Computed values

Within r²SCAN+rVV10, the (20-1) face of monoclinic TaAs2 (tantalum arsenide) [C2/m, #12] is found to have a work function of 5.16 eV.